Task: estimate the DFT (LDA) result for Ag$_4$SiGeSe$_6$ (Cm) (remark: doubtful: it includes the strain energy of another functional's geometry).
Answer: formation energy -0.1 eV per atom